DFT results

the reaction CH3C(CH2)C(CH3)CH3* → dmbd* + H* on Ru(10-11) (dmbd: 2,3-dimethylbutadiene) was studied in harmonic transition-state theory on r²SCAN+rVV10//rev-vdW-DF2 (remark: the same calculation in rev-vdW-DF2 missed its lab check on barriers), where its log10 k_fwd (s⁻¹) at 200 °C equals 12.3, its log10 k_fwd (s⁻¹) at 300 °C equals 12.3, its log10 k_fwd (s⁻¹) at 400 °C equals 12.3 and its log10 of the reverse rate coefficient in s⁻¹ per surface site at 300 °C, for unit coverages of the reacting species equals 5.7.
the elementary step SiH2* + * → SiH* + H* on TaSi2(10-12) with Si termination was studied in harmonic transition-state theory on r²SCAN+rVV10//rev-vdW-DF2 (remark: the same calculation in rev-vdW-DF2 missed its lab check on barriers), where its log10 k_fwd (s⁻¹) at 200 °C equals 13.0, its log10 k_fwd (s⁻¹) at 300 °C equals 13.1, its log10 k_fwd (s⁻¹) at 400 °C equals 13.1 and its log10 of the reverse rate coefficient in s⁻¹ per surface site at 300 °C, for unit coverages of the reacting species equals 10.4.
SiCl2(ads) → SiCl(ads) + Cl(ads) on NiSi(111) with mixed Ni/Si termination was studied in harmonic transition-state theory on rev-vdW-DF2 (remark: this method missed its lab check on barriers), where its log10 k_fwd (s⁻¹) at 200 °C equals 8.6, its log10 k_fwd (s⁻¹) at 300 °C equals 9.2, its log10 k_fwd (s⁻¹) at 400 °C equals 9.7, its log10 of the reverse rate coefficient in s⁻¹ per surface site at 300 °C, for unit coverages of the reacting species equals 1.9 and its log10 of the fraction of gas-phase collisions with the surface that lead to reaction at 300 °C equals 0.0.
Within harmonic transition-state theory on rev-vdW-DF2, decomposition of adsorbed CH3CO to adsorbed CH3 and adsorbed CO on the Pt(111) surface (remark: this method missed its lab check on barriers) is found to have a log10 k_fwd (s⁻¹) at 200 °C of -0.4, a log10 k_fwd (s⁻¹) at 300 °C of 2.0, a log10 k_fwd (s⁻¹) at 400 °C of 3.7 and a log10 of the reverse rate coefficient in s⁻¹ per surface site at 300 °C, for unit coverages of the reacting species of -4.0.
Within harmonic transition-state theory on optB88-vdW//rev-vdW-DF2, N2(a) → 2 N(a) over Rh(111) predosed with O to 9.9 atoms/nm² (supercell area of 1.01 nm²) (remark: the same calculation in rev-vdW-DF2 missed its lab check on clean surfaces' barriers; the barrier may be too high, as the path starts above the reactants' lowest state; the layer rearranges into a higher form than its reference, and a lower one may exist; the search may have missed a lower arrangement of the layer) is found to have a log10 k_fwd (s⁻¹) at 200 °C of -32.6, a log10 k_fwd (s⁻¹) at 300 °C of -25.3, a log10 k_fwd (s⁻¹) at 400 °C of -20.2 and a log₁₀ of the reaction probability per gas-surface collision at 300 °C, without blocking by the layer of -36.9.
Within harmonic transition-state theory on rev-vdW-DF2, AlH(CH3)2* + TiI4* -> AlH(CH3)2I* + TiI3* on Al-terminated Al3Ti (110) (remark: this method missed its lab check on barriers) is found to have a log10 of the forward rate constant in site⁻¹ s⁻¹ at 200 °C and unit coverages of 11.7, a log10 of the forward rate constant in site⁻¹ s⁻¹ at 300 °C and unit coverages of 11.9 and a log10 of the forward rate constant in site⁻¹ s⁻¹ at 400 °C and unit coverages of 12.1.
the elementary step Ta(CH3)2* + * → Ta(CH2)(CH3)* + H* on Al3Ta(110) with Al termination was studied in harmonic transition-state theory on rev-vdW-DF2 (remark: this method missed its lab check on barriers; the barrier may be too low, as DFT didn't follow the whole path), where its log10 k_fwd (s⁻¹) at 200 °C equals 7.1, its log10 k_fwd (s⁻¹) at 300 °C equals 8.0, its log10 k_fwd (s⁻¹) at 400 °C equals 8.6 and its log10 of the reverse rate coefficient in s⁻¹ per surface site at 300 °C, for unit coverages of the reacting species equals 10.5.
Within harmonic transition-state theory on RPBE//rev-vdW-DF2, the reaction MoH(NH3)Cp2* → MoHCp2* + NH3* on Mo/N-terminated β-Mo2N(001) is found to have a log10 k_fwd (s⁻¹) at 200 °C of 9.5, a log10 k_fwd (s⁻¹) at 300 °C of 10.3 and a log10 k_fwd (s⁻¹) at 400 °C of 10.8.
the reaction Cu(hfac)2* → Cu(CF3C(O)CC(CF3)O)(hfac)* + H* on Cu(111) (hfac: hexafluoroacetylacetonate) was studied in harmonic transition-state theory on r²SCAN+rVV10//rev-vdW-DF2 (remark: the same calculation in rev-vdW-DF2 missed its lab check on barriers; the barrier may be too low, as DFT didn't follow the whole path), where its log10 k_fwd (s⁻¹) at 200 °C equals 3.0, its log10 k_fwd (s⁻¹) at 300 °C equals 4.7, its log10 k_fwd (s⁻¹) at 400 °C equals 5.9, its log10 of the reverse rate coefficient in s⁻¹ per surface site at 300 °C, for unit coverages of the reacting species equals 4.8 and its log10 of the fraction of gas-phase collisions with the surface that lead to reaction at 300 °C equals 0.0.
Within harmonic transition-state theory on r²SCAN+rVV10//rev-vdW-DF2, the reaction CH2CH(CH)O* → CH2CHO* + CH* on Ir(111) (remark: the same calculation in rev-vdW-DF2 missed its lab check on barriers) is found to have a log10 k_fwd (s⁻¹) at 200 °C of 9.6, a log10 k_fwd (s⁻¹) at 300 °C of 10.2, a log10 k_fwd (s⁻¹) at 400 °C of 10.6 and a log10 of the reverse rate coefficient in s⁻¹ per surface site at 300 °C, for unit coverages of the reacting species of -2.0.
the dissociation of adsorbed NO into adsorbed N and O on Si-terminated Mo5Si3(110) was studied in harmonic transition-state theory on RPBE//rev-vdW-DF2, where its log10 k_fwd (s⁻¹) at 200 °C equals 10.3, its log10 k_fwd (s⁻¹) at 300 °C equals 10.9, its log10 k_fwd (s⁻¹) at 400 °C equals 11.3 and its log10 of the reverse rate coefficient in s⁻¹ per surface site at 300 °C, for unit coverages of the reacting species equals -11.9.
CHCHCH dissociation into C2H2 and CH on the Si-terminated (011) surface of PtSi (lattice axes b < a < c) was studied in harmonic transition-state theory on RPBE//rev-vdW-DF2 (remark: the surface itself rearranges), where its log10 k_fwd (s⁻¹) at 200 °C equals -13.4, its log10 k_fwd (s⁻¹) at 300 °C equals -8.7, its log10 k_fwd (s⁻¹) at 400 °C equals -5.4 and its log10 of the reverse rate coefficient in s⁻¹ per surface site at 300 °C, for unit coverages of the reacting species equals 2.1.
the reaction Al(CH3CH(CH2)CH3)(N(CH3)2)* → Al(N(CH3)2)* + CH3CH(CH2)CH3* on Al-terminated γ-TiAl(110) was studied in harmonic transition-state theory on rev-vdW-DF2 (remark: this method missed its lab check on barriers), where its log10 k_fwd (s⁻¹) at 200 °C equals 4.1, its log10 k_fwd (s⁻¹) at 300 °C equals 5.5, its log10 k_fwd (s⁻¹) at 400 °C equals 6.6 and its log10 of the reverse rate coefficient in s⁻¹ per surface site at 300 °C, for unit coverages of the reacting species equals 12.8.
Within harmonic transition-state theory on rev-vdW-DF2, dissociation of adsorbed CH3C(CH3)N into CH3C(CH2)N* and H* on Al-terminated θ-CuAl2(001) (remark: this method missed its lab check on barriers) is found to have a log10 k_fwd (s⁻¹) at 200 °C of 4.6, a log10 k_fwd (s⁻¹) at 300 °C of 6.2, a log10 k_fwd (s⁻¹) at 400 °C of 7.3 and a log10 of the reverse rate coefficient in s⁻¹ per surface site at 300 °C, for unit coverages of the reacting species of 6.6.
Within harmonic transition-state theory on RPBE//rev-vdW-DF2, decomposition of adsorbed MoO(CH2CHCH2) to adsorbed MoO and adsorbed CH2CHCH2 on the Mo(321) surface is found to have a log10 k_fwd (s⁻¹) at 200 °C of 7.3, a log10 k_fwd (s⁻¹) at 300 °C of 8.3, a log10 k_fwd (s⁻¹) at 400 °C of 9.1 and a log10 of the reverse rate coefficient in s⁻¹ per surface site at 300 °C, for unit coverages of the reacting species of 3.5.
decomposition of adsorbed CCCH2CH(O)CC to adsorbed CCCH2CHO and adsorbed C2 on the W(110) surface was studied in harmonic transition-state theory on rev-vdW-DF2 (remark: this method missed its lab check on barriers; the barrier may be too low, as DFT didn't follow the whole path), where its log10 k_fwd (s⁻¹) at 200 °C equals 6.8, its log10 k_fwd (s⁻¹) at 300 °C equals 8.0, its log10 k_fwd (s⁻¹) at 400 °C equals 8.9 and its log10 of the reverse rate coefficient in s⁻¹ per surface site at 300 °C, for unit coverages of the reacting species equals 4.7.
Within harmonic transition-state theory on RPBE//rev-vdW-DF2, the conversion of TiF2* + H* to TiF* + HF* on the Si termination of C49-TiSi2(021) (cell axes a < c < b) (remark: the surface itself rearranges; the saddle is only one stage's, and another may be higher; DFT didn't follow the whole path) is found to have a log10 of the forward rate constant in site⁻¹ s⁻¹ at 200 °C and unit coverages of -3.0, a log10 of the forward rate constant in site⁻¹ s⁻¹ at 300 °C and unit coverages of -0.1 and a log10 of the forward rate constant in site⁻¹ s⁻¹ at 400 °C and unit coverages of 2.0.
Within harmonic transition-state theory on optB88-vdW//rev-vdW-DF2, the reaction Ni(acac)2* → Ni(acac)* + acac* on Al/Ni-terminated NiAl(110) precovered with 1.8 acac per nm² (1.64 nm² cell, acac: acetylacetonate) (remark: the same calculation in rev-vdW-DF2 missed its lab check on clean surfaces' barriers; DFT didn't follow the whole path; may be too fast, as any rise to the separated fragments isn't counted) is found to have a log10 k_fwd (s⁻¹) at 200 °C of 7.7, a log10 k_fwd (s⁻¹) at 300 °C of 8.6, a log10 k_fwd (s⁻¹) at 400 °C of 9.2 and a log₁₀ of the reaction probability per gas-surface collision at 300 °C, without blocking by the layer of 0.0.
HCHO(ads) → HCO(ads) + H(ads) on CoSi2(110) with mixed Co/Si termination was studied in harmonic transition-state theory on RPBE//rev-vdW-DF2, where its log10 k_fwd (s⁻¹) at 200 °C equals 4.4, its log10 k_fwd (s⁻¹) at 300 °C equals 6.0, its log10 k_fwd (s⁻¹) at 400 °C equals 7.0, its log10 of the reverse rate coefficient in s⁻¹ per surface site at 300 °C, for unit coverages of the reacting species equals 10.9 and its log10 of the fraction of gas-phase collisions with the surface that lead to reaction at 300 °C equals -0.5.
Within harmonic transition-state theory on optB88-vdW//rev-vdW-DF2, the step in which adsorbed CHCHCHCHCO and adsorbed O react to give adsorbed CCHCHCHCO and adsorbed OH on Co(0001) (remark: the same calculation in rev-vdW-DF2 missed its lab check on barriers) is found to have a log10 of the forward rate constant in site⁻¹ s⁻¹ at 200 °C and unit coverages of 1.4, a log10 of the forward rate constant in site⁻¹ s⁻¹ at 300 °C and unit coverages of 3.5, a log10 of the forward rate constant in site⁻¹ s⁻¹ at 400 °C and unit coverages of 5.0 and a log10 of the reverse rate coefficient in s⁻¹ per surface site at 300 °C, for unit coverages of the reacting species of 4.8.
the dissociation of adsorbed NO into adsorbed N and O on Si-terminated NbSi2(10-12) was studied in harmonic transition-state theory on rev-vdW-DF2 (remark: this method missed its lab check on barriers; the surface itself rearranges), where its log10 k_fwd (s⁻¹) at 200 °C equals 9.4, its log10 k_fwd (s⁻¹) at 300 °C equals 10.1, its log10 k_fwd (s⁻¹) at 400 °C equals 10.6 and its log10 of the reverse rate coefficient in s⁻¹ per surface site at 300 °C, for unit coverages of the reacting species equals -18.0.
the reaction RuCl(CO)* → RuCl* + CO* on Al-terminated RuAl(100) was studied in harmonic transition-state theory on r²SCAN+rVV10//rev-vdW-DF2 (remark: the same calculation in rev-vdW-DF2 missed its lab check on barriers), where its log10 k_fwd (s⁻¹) at 200 °C equals -5.1, its log10 k_fwd (s⁻¹) at 300 °C equals -2.0, its log10 k_fwd (s⁻¹) at 400 °C equals 0.2 and its log10 of the reverse rate coefficient in s⁻¹ per surface site at 300 °C, for unit coverages of the reacting species equals 9.9.
Within harmonic transition-state theory on optB88-vdW//rev-vdW-DF2, the reaction Ta((CH3)3CN)(N(CH3)2)3(NH3)* → Ta((CH3)3CN)(N(CH3)2)3* + NH3* on N-terminated ε-TaN(10-11) (remark: the same calculation in rev-vdW-DF2 missed its lab check on barriers) is found to have a log10 k_fwd (s⁻¹) at 200 °C of 10.5, a log10 k_fwd (s⁻¹) at 300 °C of 11.0, a log10 k_fwd (s⁻¹) at 400 °C of 11.4 and a log10 of the reverse rate coefficient in s⁻¹ per surface site at 300 °C, for unit coverages of the reacting species of -3.7.
Within harmonic transition-state theory on r²SCAN+rVV10//rev-vdW-DF2, the reaction Ti(HF)(NH)F* → Ti(NH)F* + HF* on N/Ti-terminated TiN(100) (remark: the same calculation in rev-vdW-DF2 missed its lab check on barriers; freeing the products takes more than this barrier; a reactant or product has no intact minimum) is found to have a log10 k_fwd (s⁻¹) at 200 °C of 10.1, a log10 k_fwd (s⁻¹) at 300 °C of 10.6 and a log10 k_fwd (s⁻¹) at 400 °C of 11.0.